Relaxed structures from a DFT study of an O vacancy near the interface of SiO2 on the polar faces of 4H-SiC

They can include metastable forms and reference structures, such as a clean host or a free molecule. Learned potentials proposed many of the starting structures, and made any amorphous part.

A reaction's end (C91H9O62Si120, net moment 1 μB), relaxed in r2SCAN:
282
Lattice="11.0972 0 0 -0.4268 11.089 0 -0.8096 0.6209 25.9901" pbc="T T T"
C 4.035 4.64 0.487
C 4.918 1.642 0.634
C 3.157 7.635 0.623
C 10.835 0.119 0.745
C 7.947 1.049 0.722
C 1.871 2.387 0.749
C 0.957 5.309 0.714
C 6.141 6.865 0.682
C 8.263 9.03 0.69
C 2.303 10.568 0.749
C 10.002 3.057 0.767
C 7.017 3.896 0.759
C 9.171 6.075 0.798
C 0.172 8.296 0.794
C 5.291 9.821 0.773
Si 3.61 2.903 1.223
Si 2.738 5.86 1.161
Si 6.582 2.181 1.334
Si 5.719 5.133 1.274
Si 7.839 7.324 1.338
Si 4.866 8.09 1.324
Si 1.883 8.826 1.337
Si 7.022 10.326 1.258
Si 1.443 0.667 1.369
Si 0.592 3.585 1.37
Si 8.725 4.323 1.371
Si -0.238 6.592 1.424
Si 9.97 9.506 1.364
Si 4.021 11.049 1.351
Si 9.62 1.372 1.48
C 2.741 5.847 3.117
C 6.585 2.154 3.224
C 3.61 2.901 3.153
C 8.727 4.36 3.247
C 5.718 5.113 3.18
C 7.866 7.321 3.222
C 4.87 8.075 3.208
C 1.896 8.809 3.225
C 9.991 9.525 3.248
C 7.026 10.315 3.181
C 4.026 11.039 3.232
C 1.458 0.671 3.251
C 9.593 1.392 3.317
C 0.609 3.613 3.251
C -0.23 6.575 3.278
Si 3.176 1.181 3.848
Si 5.301 3.389 3.832
Si 2.332 4.128 3.813
Si 7.429 5.596 3.843
Si 4.441 6.343 3.815
Si 1.489 7.075 3.844
Si 6.584 8.574 3.828
Si 6.163 0.432 3.852
Si 0.201 1.899 3.911
Si 8.29 2.636 3.879
Si 10.436 4.847 3.882
Si 9.573 7.807 3.878
Si 3.599 9.31 3.857
Si 0.61 10.029 3.873
Si 8.718 10.754 3.889
C 6.166 0.418 5.747
C 5.309 3.381 5.736
C 2.339 4.126 5.727
C 7.438 5.596 5.738
C 4.451 6.343 5.722
C 1.49 7.074 5.741
C 6.587 8.566 5.73
C 3.18 1.173 5.753
C 0.196 1.898 5.788
C 8.293 2.632 5.762
C 10.439 4.85 5.763
C 9.581 7.808 5.763
C 3.604 9.304 5.754
C 0.617 10.03 5.769
C 8.721 10.756 5.772
Si 1.478 0.669 6.4
Si 9.575 1.396 6.383
Si 6.583 2.138 6.374
Si 3.61 2.893 6.382
Si 0.636 3.629 6.377
Si 8.724 4.361 6.369
Si 5.727 5.111 6.357
Si 2.76 5.844 6.378
Si -0.22 6.579 6.368
Si 7.862 7.327 6.359
Si 4.882 8.067 6.367
Si 1.905 8.798 6.386
Si 10.007 9.532 6.396
Si 7.012 10.278 6.392
Si 4.034 11.026 6.387
C 8.732 4.356 8.248
C 5.729 5.111 8.243
C -0.211 6.581 8.246
C 7.864 7.332 8.238
C 1.48 0.67 8.291
C 9.578 1.391 8.258
C 6.583 2.126 8.259
C 3.615 2.885 8.284
C 0.645 3.627 8.258
C 2.761 5.841 8.278
C 4.888 8.063 8.265
C 1.908 8.797 8.278
C 10.012 9.535 8.282
C 7.016 10.279 8.287
C 4.036 11.02 8.286
Si 6.995 3.857 8.841
Si 9.164 6.112 8.83
Si 7.876 0.917 8.92
Si 4.885 1.651 8.94
Si 1.912 2.4 8.926
Si 10.041 3.105 8.855
Si 4.036 4.608 8.919
Si 1.056 5.346 8.912
Si 6.166 6.83 8.891
Si 3.191 7.565 8.918
Si 0.2 8.301 8.904
Si 8.298 9.045 8.908
Si 5.312 9.783 8.925
Si 2.333 10.522 8.918
Si -0.663 11.265 8.912
C 10.057 3.09 10.719
C 6.991 3.845 10.695
C 9.167 6.115 10.68
C 7.883 0.918 10.836
C 1.914 2.406 10.835
C 4.045 4.607 10.829
C 1.06 5.34 10.824
C 6.172 6.826 10.791
C 3.199 7.566 10.827
C 0.199 8.293 10.797
C 8.301 9.042 10.806
C 5.317 9.781 10.833
C 2.333 10.522 10.808
C -0.663 11.271 10.807
C 4.887 1.648 10.871
Si 8.738 4.35 11.114
Si 1.478 0.672 11.419
Si 5.777 5.089 11.4
Si -0.25 6.557 11.403
Si 7.888 7.295 11.398
Si 1.903 8.797 11.428
Si 10.02 9.54 11.409
Si 9.593 1.42 11.468
Si 6.612 2.16 11.463
Si 3.609 2.898 11.506
Si 0.611 3.618 11.465
Si 2.774 5.842 11.464
Si 4.909 8.056 11.475
Si 7.027 10.275 11.458
Si 4.028 10.996 11.486
C 8.748 4.33 12.839
C 1.486 0.672 13.278
C 5.826 5.073 13.283
C -0.273 6.526 13.303
C 7.911 7.264 13.294
C 1.889 8.792 13.306
C 10.026 9.552 13.282
C 6.628 2.17 13.4
C 0.577 3.62 13.423
C 2.798 5.855 13.374
C 4.93 8.049 13.421
C 7.03 10.272 13.353
C 4.029 10.977 13.407
C 9.592 1.441 13.456
C 3.595 2.915 13.47
Si 7.647 5.432 13.813
Si 8.365 2.872 13.902
Si 10.206 4.787 13.865
Si 4.572 6.293 13.948
Si 1.431 7.067 13.908
Si 9.609 7.804 13.855
Si 0.629 10.039 13.902
Si 6.175 0.421 13.984
Si 3.173 1.143 13.973
Si 0.236 1.868 14.01
Si 5.359 3.408 13.983
Si 2.264 4.189 14.049
Si 6.675 8.516 13.986
Si 3.569 9.215 14.044
Si 8.74 10.761 13.966
C 8.73 4.404 15.165
H 1.262 7.141 15.354
O 9.56 7.914 15.487
O 0.686 10.209 15.549
O 6.041 0.424 15.601
O 2.972 1.026 15.606
O 5.522 3.619 15.617
O 4.841 6.16 15.578
O 7.006 8.533 15.621
O 8.75 10.478 15.6
O 0.443 1.655 15.673
O 2.035 4.471 15.668
O 3.352 8.96 15.667
Si 1.548 0.542 16.238
Si 8.508 8.959 16.164
H 8.711 4.447 16.252
Si 5.23 4.911 16.556
H 10.392 1.689 17.096
Si 2.439 5.147 17.092
O 2.48 6.76 17.077
Si 3.105 8.257 17.123
Si 6.218 0.734 17.164
O 7.423 1.804 17.307
O 3.913 4.586 17.438
O 6.336 5.248 17.687
O 8.8 8.837 17.726
O 4.871 1.407 17.792
O 4.563 8.189 17.808
O 1.243 11.5 17.84
O 9.981 1.439 17.936
O 6.134 10.39 17.867
O 2.093 9.094 18.073
O 1.511 4.621 18.305
Si 8.6 2.123 18.372
O 8.79 3.74 18.532
Si 5.625 9.056 18.65
O 9.064 6.438 18.955
Si 8.429 7.943 19.021
Si 1.484 10.315 18.95
O 6.807 8.023 19.066
Si 4.527 2.209 19.169
O 2.962 2.623 19.298
Si 5.981 4.988 19.293
O 5.492 3.457 19.414
Si 1.843 3.736 19.633
Si 8.845 4.952 19.644
O 0.064 10.034 19.662
O 8.116 1.415 19.75
H 4.97 5.92 19.787
O 4.904 9.58 19.985
O 0.422 3.111 20.108
O 7.319 5.094 20.213
O 2.515 10.629 20.181
O 4.919 1.179 20.343
O 9.012 8.681 20.323
Si 4.064 10.755 20.687
Si 10.084 9.771 20.84
O 2.375 4.681 20.869
Si -0.717 3.774 21.096
Si 8.633 1.22 21.264
O 9.284 11.092 21.329
O 9.409 2.598 21.654
O 1.057 6.814 21.727
H 5.197 7.341 21.702
Si 1.563 5.317 22.124
O -0.252 9.107 22.111
O 7.33 0.95 22.209
O 4.522 10.646 22.238
O 0.191 4.427 22.313
Si 0.179 7.708 22.761
Si 5.61 11.531 23.07
O 9.957 6.835 23.186
O 2.424 5.47 23.495
O 5.196 1.577 23.824
O 8.815 4.487 24.092
O 1.119 7.941 24.063
O 4.079 3.713 24.204
O 9.738 2.04 24.283
O 5.011 6.006 24.28
O 3.914 8.211 24.26
O 6.652 8.252 24.266
O 2.371 10.138 24.326
O 8.696 10.376 24.321
O 6.154 10.67 24.312
O -0.018 11.253 24.323
O 2.596 1.603 24.361
Si 9.583 5.902 24.455
Si 3.614 5.182 24.577
Si 4.053 2.219 24.739
Si 5.291 7.521 24.802
Si 2.425 8.586 24.769
Si 7.303 9.673 24.828
Si 1.479 11.336 24.898
Si 9.611 11.637 24.868
Si 8.784 3.136 25.026
O 7.432 2.153 25.313
O -0.105 5.676 25.27
O 8.547 6.794 25.34
H 0.981 3.017 25.644
H 6.234 4.501 25.654
H -0.655 8.871 25.689
H 4.45 10.453 25.67

A reaction's end (C91H9O62Si120, net moment 1 μB), relaxed in r2SCAN:
282
Lattice="11.0972 0 0 -0.4268 11.089 0 -0.8096 0.6209 25.9901" pbc="T T T"
C 4.055 4.626 0.501
C 4.929 1.624 0.639
C 3.158 7.615 0.613
C 7.951 1.032 0.74
C 0.96 5.293 0.722
C 6.15 6.858 0.693
C 8.269 9.022 0.696
C 2.31 10.554 0.749
C 10.843 0.105 0.767
C 1.877 2.376 0.753
C 9.998 3.05 0.796
C 7.025 3.884 0.777
C 9.172 6.063 0.817
C 0.174 8.283 0.795
C 5.294 9.808 0.777
Si 3.62 2.89 1.226
Si 2.744 5.844 1.161
Si 6.588 2.169 1.347
Si 5.731 5.125 1.291
Si 7.844 7.318 1.349
Si 4.866 8.078 1.323
Si 1.888 8.812 1.332
Si 7.024 10.314 1.266
Si 1.453 0.655 1.374
Si 0.596 3.572 1.381
Si 8.726 4.315 1.397
Si -0.234 6.58 1.431
Si 9.975 9.493 1.374
Si 4.026 11.036 1.355
Si 9.624 1.358 1.498
C 2.744 5.838 3.118
C 6.588 2.148 3.234
C 3.615 2.893 3.156
C 5.722 5.109 3.191
C 7.868 7.316 3.231
C 4.87 8.067 3.209
C 1.899 8.801 3.223
C 7.027 10.307 3.187
C 4.029 11.032 3.235
C 1.464 0.664 3.255
C 9.595 1.384 3.331
C 0.613 3.605 3.259
C 8.728 4.354 3.266
C -0.228 6.568 3.284
C 9.994 9.516 3.255
Si 5.303 3.384 3.839
Si 2.336 4.122 3.816
Si 4.441 6.337 3.818
Si 1.491 7.068 3.845
Si 6.584 8.568 3.832
Si 6.165 0.425 3.857
Si 3.18 1.175 3.852
Si 0.206 1.891 3.917
Si 8.292 2.629 3.89
Si 10.44 4.841 3.889
Si 7.431 5.593 3.854
Si 9.575 7.801 3.885
Si 3.6 9.303 3.858
Si 0.614 10.022 3.875
Si 8.72 10.746 3.896
C 5.309 3.38 5.74
C 2.34 4.124 5.729
C 7.437 5.595 5.745
C 4.449 6.342 5.724
C 1.49 7.072 5.743
C 6.585 8.564 5.732
C 6.166 0.416 5.75
C 3.181 1.172 5.755
C 0.198 1.896 5.792
C 8.293 2.631 5.769
C 10.44 4.848 5.768
C 9.581 7.806 5.768
C 3.604 9.303 5.755
C 0.619 10.028 5.77
C 8.72 10.753 5.776
Si 1.479 0.668 6.401
Si 9.576 1.395 6.385
Si 6.582 2.137 6.376
Si 3.61 2.892 6.384
Si 0.638 3.628 6.38
Si 8.724 4.361 6.372
Si 5.725 5.111 6.36
Si 2.759 5.843 6.38
Si -0.219 6.578 6.371
Si 7.861 7.327 6.362
Si 4.88 8.066 6.369
Si 1.905 8.797 6.387
Si 10.008 9.531 6.397
Si 7.011 10.277 6.393
Si 4.034 11.025 6.387
C 8.73 4.362 8.249
C 5.725 5.115 8.244
C -0.213 6.585 8.247
C 7.861 7.336 8.238
C 1.479 0.673 8.291
C 9.577 1.395 8.257
C 6.58 2.131 8.259
C 3.612 2.889 8.285
C 0.644 3.632 8.258
C 2.758 5.845 8.28
C 4.885 8.066 8.265
C 1.907 8.8 8.279
C 10.011 9.538 8.281
C 7.013 10.283 8.285
C 4.034 11.024 8.285
Si 6.992 3.862 8.839
Si 9.162 6.119 8.83
Si 7.874 0.922 8.914
Si 4.882 1.655 8.939
Si 1.909 2.405 8.926
Si 10.039 3.112 8.851
Si 4.033 4.612 8.92
Si 1.052 5.35 8.915
Si 6.163 6.835 8.891
Si 3.188 7.569 8.919
Si 0.198 8.304 8.903
Si 8.296 9.05 8.904
Si 5.307 9.787 8.922
Si 2.332 10.526 8.918
Si -0.664 11.27 8.908
C 10.053 3.105 10.712
C 6.986 3.855 10.691
C 9.164 6.128 10.679
C 7.88 0.93 10.823
C 1.908 2.416 10.833
C 4.039 4.615 10.828
C 1.053 5.35 10.827
C 6.168 6.835 10.789
C 3.194 7.572 10.826
C 0.196 8.302 10.794
C 8.297 9.052 10.799
C 5.31 9.788 10.827
C 2.329 10.53 10.808
C -0.665 11.282 10.799
C 4.881 1.656 10.869
Si 8.734 4.363 11.107
Si 1.474 0.681 11.415
Si 5.772 5.098 11.397
Si -0.257 6.569 11.408
Si 7.883 7.307 11.396
Si 1.899 8.805 11.426
Si 10.016 9.55 11.398
Si 7.021 10.287 11.439
Si 9.59 1.436 11.45
Si 6.608 2.17 11.452
Si 3.602 2.906 11.504
Si 0.606 3.629 11.465
Si 2.767 5.849 11.466
Si 4.903 8.065 11.47
Si 4.025 11.003 11.485
C 8.742 4.351 12.831
C 1.481 0.684 13.273
C 5.818 5.086 13.278
C -0.284 6.545 13.314
C 7.903 7.282 13.296
C 1.882 8.803 13.302
C 10.02 9.571 13.266
C 7.023 10.292 13.324
C 9.59 1.469 13.423
C 6.624 2.185 13.383
C 0.569 3.635 13.423
C 2.788 5.865 13.376
C 4.923 8.06 13.415
C 4.027 10.987 13.411
C 3.585 2.926 13.466
Si 7.638 5.447 13.809
Si 8.358 2.89 13.884
Si 10.196 4.802 13.864
Si 4.561 6.303 13.942
Si 1.424 7.08 13.912
Si 9.597 7.832 13.861
Si 0.622 10.052 13.893
Si 8.733 10.8 13.913
Si 6.177 0.44 13.973
Si 3.169 1.153 13.97
Si 0.23 1.881 14.003
Si 5.35 3.416 13.967
Si 6.664 8.542 13.967
Si 3.562 9.221 14.041
Si 2.253 4.2 14.057
C 8.717 4.412 15.155
H 1.265 7.153 15.36
O 9.537 7.996 15.491
O 0.68 10.214 15.541
O 8.737 10.578 15.546
O 6.09 0.462 15.592
O 2.968 1.032 15.603
O 5.505 3.613 15.6
O 4.809 6.156 15.573
O 6.989 8.608 15.599
O 0.435 1.658 15.665
O 2.014 4.474 15.68
O 3.338 8.939 15.658
Si 8.486 9.074 16.118
Si 1.543 0.547 16.229
H 8.694 4.447 16.239
Si 5.197 4.898 16.538
H 10.42 1.612 17.126
Si 2.416 5.126 17.119
O 2.459 6.743 17.109
Si 3.104 8.237 17.117
Si 6.251 0.775 17.156
O 7.493 1.79 17.35
O 3.898 4.571 17.442
O 4.927 1.51 17.747
O 6.312 5.224 17.653
O 8.732 9.079 17.689
O 4.573 8.172 17.778
O 1.239 11.5 17.83
O 6.07 10.431 17.883
O 10.035 1.385 17.985
O 2.122 9.102 18.071
O 8.798 6.472 18.24
O 1.514 4.572 18.346
Si 8.68 2.131 18.397
O 8.923 3.745 18.421
Si 5.587 9.078 18.64
Si 8.395 7.944 18.784
Si 1.485 10.315 18.937
O 6.81 8.111 19.06
Si 4.604 2.23 19.166
Si 8.851 5.156 19.216
O 3.039 2.606 19.279
Si 6.018 5.013 19.272
O 5.55 3.483 19.483
O 0.066 9.978 19.62
Si 1.904 3.679 19.66
O 8.206 1.56 19.836
H 5.027 5.947 19.798
O 7.443 5.192 20.037
O 4.834 9.535 19.98
H 10.009 5.347 20.09
O 9.253 8.228 20.113
O 0.562 2.937 20.183
O 2.494 10.671 20.175
O 4.99 1.14 20.288
Si 10.075 9.487 20.707
Si 4.049 10.752 20.67
O 2.451 4.608 20.898
O 8.978 10.608 21.089
Si 8.682 0.959 21.253
Si -0.482 3.302 21.402
O 9.847 1.936 21.834
O 0.982 6.57 21.759
O -0.243 8.943 22.022
O 7.351 0.85 22.194
Si 1.643 5.151 22.199
O 4.495 10.646 22.226
O 0.473 4.045 22.543
Si 0.176 7.571 22.744
Si 5.61 11.493 23.06
O 9.93 6.762 23.197
O 2.522 5.484 23.519
O 5.223 1.565 23.807
O 1.141 7.883 24.012
O 8.793 4.453 24.107
O 4.123 3.692 24.227
O 5.075 5.987 24.307
O 3.928 8.177 24.262
O 6.672 8.244 24.273
O 2.356 10.097 24.32
O 8.69 10.4 24.324
O 6.135 10.642 24.318
O -0.014 11.247 24.328
O 2.628 1.57 24.357
O 9.772 2.061 24.369
Si 9.559 5.863 24.479
Si 3.68 5.164 24.61
Si 4.082 2.192 24.741
Si 2.425 8.543 24.749
Si 5.315 7.511 24.814
Si 7.307 9.671 24.833
Si 1.489 11.313 24.895
Si 9.624 11.638 24.893
Si 8.773 3.128 25.068
O 7.426 2.138 25.331
O -0.117 5.658 25.282
O 8.526 6.76 25.358
H 0.984 3.009 25.648
H 6.25 4.495 25.673
H -0.658 8.858 25.689
H 4.452 10.441 25.675

A reaction's end (C91H9O62Si120, net moment 1 μB), relaxed in HSE06:
282
Lattice="11.0972 0 0 -0.4268 11.089 0 -0.8096 0.6209 25.9901" pbc="T T T"
C 4.031 4.64 0.501
C 3.152 7.636 0.639
C 7.949 1.057 0.735
C 4.919 1.643 0.651
C 0.952 5.31 0.726
C 6.135 6.867 0.703
C 8.257 9.037 0.708
C 10.833 0.124 0.769
C 1.87 2.388 0.769
C 10.001 3.059 0.792
C 7.015 3.899 0.777
C 9.17 6.078 0.805
C 0.168 8.299 0.814
C 5.291 9.825 0.788
C 2.301 10.571 0.77
Si 3.61 2.904 1.239
Si 2.733 5.861 1.177
Si 5.714 5.134 1.289
Si 7.836 7.327 1.35
Si 4.862 8.094 1.339
Si 7.02 10.335 1.277
Si 1.442 0.669 1.39
Si 6.582 2.184 1.355
Si 0.592 3.587 1.391
Si 8.722 4.328 1.388
Si -0.241 6.593 1.442
Si 1.88 8.829 1.355
Si 9.966 9.509 1.381
Si 4.02 11.052 1.367
Si 9.618 1.374 1.502
C 2.739 5.848 3.128
C 6.583 2.156 3.239
C 3.609 2.903 3.165
C 5.714 5.115 3.192
C 7.864 7.323 3.233
C 4.868 8.077 3.221
C 1.895 8.811 3.239
C 7.024 10.318 3.194
C 4.025 11.041 3.245
C 1.457 0.673 3.267
C 9.592 1.393 3.336
C 0.608 3.614 3.267
C 8.725 4.362 3.261
C -0.232 6.576 3.293
C 9.989 9.527 3.262
Si 5.299 3.391 3.844
Si 2.331 4.13 3.823
Si 4.438 6.345 3.824
Si 6.582 8.576 3.836
Si 6.162 0.434 3.864
Si 3.175 1.183 3.859
Si 0.2 1.9 3.924
Si 8.288 2.638 3.89
Si 10.434 4.848 3.893
Si 7.426 5.598 3.852
Si 1.488 7.076 3.854
Si 9.571 7.808 3.889
Si 3.598 9.312 3.868
Si 0.608 10.03 3.885
Si 8.716 10.755 3.901
C 5.307 3.382 5.743
C 2.338 4.127 5.733
C 7.436 5.597 5.744
C 4.449 6.345 5.727
C 1.489 7.074 5.747
C 6.585 8.567 5.735
C 6.165 0.418 5.754
C 3.179 1.174 5.761
C 0.195 1.899 5.797
C 8.291 2.634 5.77
C 10.437 4.851 5.77
C 9.579 7.809 5.77
C 3.603 9.306 5.761
C 0.616 10.031 5.777
C 8.718 10.756 5.78
Si 1.477 0.669 6.405
Si 9.574 1.396 6.386
Si 6.581 2.138 6.377
Si 3.608 2.894 6.387
Si 0.636 3.63 6.381
Si 8.723 4.362 6.372
Si 5.725 5.112 6.359
Si 2.759 5.845 6.382
Si -0.22 6.579 6.37
Si 7.859 7.329 6.361
Si 4.881 8.068 6.37
Si 1.903 8.799 6.39
Si 10.005 9.533 6.4
Si 7.01 10.279 6.397
Si 4.033 11.027 6.391
C 8.731 4.356 8.249
C 5.726 5.111 8.242
C -0.211 6.581 8.245
C 7.862 7.332 8.236
C 1.479 0.67 8.293
C 9.576 1.39 8.258
C 6.581 2.125 8.259
C 3.614 2.885 8.284
C 0.645 3.627 8.257
C 2.76 5.841 8.278
C 4.887 8.064 8.265
C 1.908 8.796 8.279
C 10.011 9.535 8.283
C 7.014 10.279 8.287
C 4.035 11.02 8.287
Si 10.042 3.103 8.85
Si 6.992 3.856 8.835
Si 9.163 6.114 8.823
Si 7.875 0.917 8.918
Si 4.884 1.651 8.94
Si 1.911 2.4 8.925
Si 4.035 4.607 8.917
Si 1.055 5.345 8.91
Si 6.165 6.83 8.888
Si 3.19 7.565 8.916
Si 0.199 8.3 8.901
Si 8.297 9.045 8.904
Si 5.31 9.783 8.924
Si 2.333 10.522 8.916
Si -0.664 11.265 8.909
C 10.058 3.087 10.71
C 6.988 3.843 10.685
C 9.167 6.115 10.669
C 7.883 0.918 10.829
C 1.914 2.406 10.829
C 4.044 4.605 10.821
C 1.06 5.337 10.817
C 6.17 6.826 10.783
C 3.199 7.564 10.82
C 0.199 8.291 10.79
C 8.3 9.042 10.798
C 5.315 9.78 10.828
C 2.332 10.521 10.803
C -0.664 11.27 10.8
C 4.885 1.647 10.866
Si 8.738 4.348 11.091
Si 1.477 0.671 11.408
Si 5.777 5.088 11.388
Si -0.251 6.555 11.391
Si 7.887 7.293 11.385
Si 1.903 8.795 11.418
Si 10.019 9.538 11.396
Si 7.026 10.275 11.448
Si 9.592 1.419 11.46
Si 6.611 2.16 11.454
Si 3.608 2.897 11.499
Si 0.61 3.616 11.457
Si 2.773 5.84 11.454
Si 4.908 8.055 11.466
Si 4.027 10.995 11.479
C 8.749 4.327 12.814
C 1.484 0.671 13.264
C 5.828 5.072 13.267
C -0.273 6.52 13.287
C 7.911 7.259 13.277
C 1.889 8.789 13.293
C 10.026 9.548 13.265
C 7.029 10.271 13.34
C 9.59 1.439 13.442
C 6.629 2.17 13.386
C 0.574 3.618 13.41
C 2.799 5.853 13.359
C 4.93 8.047 13.408
C 4.028 10.975 13.399
C 3.594 2.915 13.458
Si 10.203 4.784 13.841
Si 7.649 5.427 13.788
Si 9.609 7.8 13.834
Si 8.365 2.873 13.877
Si 4.574 6.29 13.93
Si 1.431 7.063 13.89
Si 0.628 10.038 13.883
Si 8.739 10.755 13.949
Si 6.175 0.422 13.973
Si 3.17 1.141 13.959
Si 0.234 1.865 13.996
Si 5.359 3.408 13.965
Si 2.262 4.189 14.035
Si 6.677 8.513 13.966
Si 3.568 9.211 14.032
C 8.73 4.401 15.131
H 1.263 7.133 15.337
O 9.563 7.905 15.463
O 0.683 10.207 15.527
O 6.048 0.436 15.588
O 2.962 1.024 15.589
O 5.524 3.622 15.595
O 4.844 6.156 15.557
O 7.012 8.524 15.596
O 8.752 10.463 15.579
O 0.438 1.648 15.656
O 2.029 4.477 15.65
O 3.349 8.955 15.653
Si 8.511 8.946 16.138
Si 1.542 0.535 16.217
H 8.714 4.443 16.216
Si 5.227 4.908 16.534
H 10.389 1.7 17.077
Si 2.438 5.15 17.072
O 2.481 6.761 17.053
Si 3.098 8.259 17.109
Si 6.213 0.74 17.153
O 7.423 1.797 17.31
O 3.91 4.588 17.411
O 6.328 5.238 17.67
O 8.798 8.815 17.698
O 4.87 1.42 17.776
O 4.548 8.205 17.808
O 1.237 11.483 17.819
O 9.982 1.453 17.917
O 6.114 10.395 17.854
O 2.075 9.083 18.056
O 1.519 4.635 18.293
Si 8.602 2.123 18.366
O 8.786 3.739 18.522
Si 5.618 9.065 18.644
Si 1.48 10.306 18.935
O 9.053 6.433 18.957
Si 8.424 7.939 19.002
O 6.804 8.034 19.046
Si 4.515 2.213 19.152
O 2.953 2.63 19.282
Si 5.97 4.985 19.274
O 5.473 3.461 19.406
Si 1.842 3.748 19.62
Si 8.833 4.946 19.636
O 8.134 1.415 19.746
O 0.069 10.035 19.666
H 4.963 5.924 19.761
O 4.916 9.586 19.987
O 0.42 3.129 20.086
O 7.306 5.084 20.196
O 2.522 10.617 20.156
O 4.903 1.181 20.322
O 9.013 8.682 20.296
Si 4.063 10.759 20.674
Si 10.082 9.761 20.833
O 2.373 4.684 20.862
Si -0.718 3.77 21.085
Si 8.64 1.213 21.26
O 9.277 11.075 21.327
O 9.428 2.583 21.649
O 1.063 6.807 21.743
H 5.617 7.325 21.737
Si 1.565 5.307 22.123
O -0.266 9.083 22.103
O 7.33 0.956 22.2
O 4.52 10.668 22.226
O 0.19 4.423 22.295
Si 0.182 7.699 22.771
Si 5.612 11.539 23.064
O 9.968 6.824 23.211
O 2.424 5.443 23.497
O 5.2 1.576 23.834
O 8.817 4.486 24.125
O 1.125 7.947 24.066
O 4.093 3.713 24.228
O 9.728 2.041 24.309
O 4.997 6.016 24.298
O 3.91 8.221 24.283
O 6.647 8.256 24.302
O 2.361 10.142 24.349
O 6.159 10.671 24.299
O -0.02 11.269 24.349
O 2.603 1.604 24.383
O 8.697 10.38 24.354
Si 9.585 5.9 24.481
Si 3.61 5.178 24.589
Si 4.061 2.218 24.754
Si 5.282 7.526 24.826
Si 2.421 8.592 24.786
Si 7.297 9.682 24.845
Si 1.477 11.344 24.92
Si 9.609 11.642 24.894
Si 8.782 3.136 25.056
O -0.109 5.681 25.303
O 7.432 2.157 25.35
O 8.552 6.79 25.364
H 0.979 3.015 25.666
H 6.23 4.503 25.673
H -0.657 8.876 25.71
H 4.453 10.457 25.686
